AlH(CH3)2 adsorbed on Al-terminated γ-TiAl(110) precovered with 3.7 CH3CH(CH3)O per nm², 1.37 nm² cell; rev-vdW-DF2 (remark: an adsorbed state may be short-lived; the search may have missed a lower arrangement of the layer); shortest bond from adsorbate Al to surface Al 3.14 Å; shortest bond from adsorbate H to surface Al 1.73 Å; longest Al-C bond length within the adsorbate 1.99 Å; Al-H bond length within the adsorbate 1.67 Å